{"compound": "tetragonal ordered Sn0.25Si0.25Ge0.5", "space_group": "P-4m2", "method": "PET-OMAD-S (machine-learned potential)", "energy of mixing ΔE_mix (reference states: SiGe and SnGe, both in space group F-43m) [meV/atom]": 38.44}
{"compound": "cubic ordered Sn0.125Si0.375Ge0.5", "space_group": "P-43m", "method": "GGA-PBEsol", "energy of mixing ΔE_mix (reference states: SiGe and SnGe, both in space group F-43m) [meV/atom]": 39.48}
{"compound": "Sn3SiGe4", "space_group": "P-43m", "method": "DFT-LDA", "remark": "doubtful: it includes the strain energy of another functional's geometry", "energy of mixing ΔE_mix (reference states: SiGe and SnGe, both in space group F-43m) [meV/atom]": 26.10}